Task: estimate the LDA result for Co3 Pt4 W2 (C2/m).
Answer: density of states within about 0.4 eV of the Fermi level 0.964 states/eV per atom, spin polarisation near the Fermi level -30.78 % and largest spin moment on one atom 0.911 μB

Task: estimate the r²SCAN result for the neutral Mo_As defect (site 1 of 2) in As3 Mo3 Rb2 (P6̄m2) (supercell of 32 atoms).
Answer: mean outward shift of the defect site's first shell of neighbours 0.096 Å and largest shift of a host atom 0.168 Å

Task: estimate the HSE06 result for Gd1 Rb1 Se2 (R3̄m).
Answer: largest spin moment on one atom 6.871 μB

Q: What does PET-OMat-S (machine-learned potential) give for Al4PAsSb2 (Amm2)?
A: The elastic Debye temperature is 340.2 K.